DFT results

We ran RPBE on rescaled rev-vdW-DF2 geometries on subsurface interstitial S under the Ni-terminated δ-Ni2Si(100) surface (axes b < a < c, 1.9 S atoms/nm², most stable site 2.15 to 4.3 Å deep) (remark: the same calculation in rev-vdW-DF2 missed its lab check on pure metals; a host atom moved far off its site; metastable, as a structure with a displaced host atom lies over 1 eV lower) and found that its energy with respect to surface-adsorbed S is 5.31 eV.